r²SCAN run on dangling bond on a germanium atom with two Ge and one O nearest neighbors, in the vicinity of the SiO2/Ge(001) interface, 0.6 Å into the Ge from interface 1, total charge 0, reaction: Ge• + HCl → Ge-Cl + H (remark: one path at one site in one model; an end point may not be fully relaxed; may include a change elsewhere in the stack; not checked against measurements) finished: E(separated products) − E(separated reactants) = 1.77 eV
HISS run on a Si dangling bond (backed by two Si and one Ge) near the interface of SiO2 on Si0.5Ge0.5(001) strained to Si, 0.8 Å into the Si0.5Ge0.5 from interface 2, total charge 0, reaction: Si• + HCl → Si-Cl + H (remark: one path at one site in one model; not checked against measurements) finished: E(separated products) − E(separated reactants) = 1.13 eV